{"compound": "second transition state in the aqueous cleavage of the Ge-O bond of GeF3-OSi(OH)3 (a cluster model of a silicate of Ge) by OH⁻", "system": "3 further explicit waters, etchant at 1 mol/L, associative path; at this point: 2 H transfers", "method": "B3LYP-D4/C-PCM", "interatomic distance r(Ge-O) for the bond to the departing group [angstrom]": 1.762, "absolute value of the imaginary frequency [cm⁻¹]": 793}